According to PBE+D3(BJ), Ti2P2As3I3 (space group Cm) has a mean density of states in a window of roughly ±0.2 eV centred on EF of 0.414 states/eV per atom.